First-principles data

When NaCaClBr2 in Cmcm is calculated with PET-MAD-S 1.6 (machine-learned potential), the softest optical mode frequency at q = 0 (negative if unstable) is 31.24 1/cm.
When CuAuSn6 in #148 is calculated with GGA-PBEsol, the softest optical mode frequency at q = 0 (negative if unstable) is 33.90 1/cm.
We ran rVV10 on β-indium(II) selenide in #194 ([0001] axis strained uniaxially by +1%) and found that its softest optical mode frequency at q = 0 (negative if unstable) is 15.10 1/cm.
When Sr2CaCoS6 in #14 is calculated with GGA-PBEsol, the softest optical mode frequency at q = 0 (negative if unstable) is -94.01 1/cm.
We ran HSE06+D3(BJ) on C10H10Cl4N2Pt in #12 (P = 3 GPa) and found that its softest optical mode frequency at q = 0 (negative if unstable) is 63.80 1/cm.
We ran PET-OMat-S (machine-learned potential) on Li2MgCl4 in #65 and found that its softest optical mode frequency at q = 0 (negative if unstable) is 92.19 1/cm.
When CaPb2Te2Se in Immm is calculated with GGA-PBEsol, the softest optical mode frequency at q = 0 (negative if unstable) is 39.64 1/cm.
When GdPtPO in #129 is calculated with SevenNet-0 (machine-learned potential) (remark: doubtful: it relaxed to a cell whose proportions differ from the given one's by over 8%), the softest optical mode frequency at q = 0 (negative if unstable) is 25.89 1/cm.
We ran MACE-MPA-0 (machine-learned potential) on MnAu5 in #65 and found that its softest optical mode frequency at q = 0 (negative if unstable) is 60.66 1/cm.
We ran HSE on CdHfNbC in #10 and found that its softest optical mode frequency at q = 0 (negative if unstable) is 61.03 1/cm.
When BaPtSi3 in #107 (biaxial ε∥ = -3%, (001) plane) is calculated with GGA-PBEsol, the softest optical mode frequency at q = 0 (negative if unstable) is 122.0 1/cm.
When Zr4GaSnC2 in #187 is calculated with SevenNet-l3i5 (machine-learned potential), the softest optical mode frequency at q = 0 (negative if unstable) is 59.23 1/cm.